Calculated properties

a-InGaZnO (In:Ga:Zn = 2:3:1), H atom (neighbours Ga at 1.60 Å (which has 4 O), In at 2.20 Å (4 O); nearest O at 2.34 and 2.46 Å) at an O vacancy holding one H (charge -1; as H on metal; the missing O was bonded to 3 In and 1 Ga; nearest metals Ga at 2.0 Å, In at 2.3 Å, In at 2.3 Å, In at 2.4 Å and Ga at 2.8 Å) by LAK on r²SCAN geometries (remark: such values missed their lab check, which had only other elements; a learned potential made the glass; it may ionize in a larger cell; metals trap two of the electrons, and in HSE06 such forms are almost never as stable as charge +1; includes a lasting rearrangement of the glass) => ²H QCC (C_Q) 0.063 MHz, asymmetry parameter η of the electric field gradient tensor 0.33
Ga2O3 in the amorphous phase, H atom (of a hydroxyl; nearest O at 1.015 and 1.60 Å; its O has Ga at 1.88 Å (which has 4 O), Ga at 1.88 Å (5 O)) at interstitial H (charge -1; as a hydroxyl; nearest metals Ga at 2.4 Å, Ga at 2.4 Å, Ga at 2.5 Å, Ga at 3.0 Å and Ga at 3.2 Å) by HSE06 on r²SCAN geometries (remark: such values missed their lab check, which had only other elements; a learned potential made the glass; metals trap two of the electrons) => ²H QCC (C_Q) 0.159 MHz, asymmetry parameter η of the electric field gradient tensor 0.17
amorphous indium-zinc oxide (1:2 In:Zn), H atom (neighbours Zn at 1.67 Å (which has 3 O), Zn at 1.70 Å (4 O); nearest O at 2.46 and 2.54 Å) at an O vacancy holding one H (charge -1; as H on metal; the missing O was bonded to 4 Zn; nearest metals Zn at 1.6 Å, Zn at 1.6 Å, Zn at 1.8 Å, Zn at 2.1 Å and Zn at 3.3 Å) by DFT-r2SCAN (remark: such values missed their lab check, which had only other elements; a learned potential made the glass; it may ionize in a larger cell; metals trap two of the electrons, and in HSE06 such forms are almost never as stable as charge +1; the sign means little, as η is near 1) => ²H QCC (C_Q) -0.042 MHz, asymmetry parameter η of the electric field gradient tensor 0.89
amorphous Ga-Zn oxide (Ga:Zn = 1:1), H atom (of a hydroxyl; nearest O at 0.986 and 1.75 Å; its O has Ga at 1.86 Å (which has 4 O), Zn at 1.97 Å (4 O)) at interstitial H (charge +1; as a hydroxyl; nearest metals Ga at 2.4 Å, Zn at 2.4 Å, Ga at 2.7 Å, Ga at 2.7 Å and Zn at 2.9 Å) by HSE06 on r²SCAN geometries (remark: such values missed their lab check, which had only other elements; a learned potential made the glass; includes a lasting rearrangement of the glass) => ²H QCC (C_Q) 0.228 MHz, asymmetry parameter η of the electric field gradient tensor 0.11